First-principles data

- Al<sub>3</sub>InP<sub>4</sub> with a thickness of 0.6 µm and a doping concentration of 1 × 10¹⁵ cm⁻³: golden-rule ionisation rates on PBE orbitals with energies matched to HSE06 electron-initiated impact ionisation threshold 3.80 eV
- covellite CuS: r2SCAN ΔH<sub>f</sub> -0.3 eV per atom; vs measured: formation enthalpy -53 kJ/mol (hexagonal)
- CO<sub>2</sub> [Pa-3]: r2SCAN theoretical density 1.68 g/cm³, signed distance to the hull of all other phases (positive above) -216 meV atom⁻¹, cohesive energy of the solid 5.80 eV per atom; vs measured: density 1560 kg/m³ (dry ice)
- NiHg [Pm-3m]: PBE ΔH<sub>f</sub> 0.2 eV per atom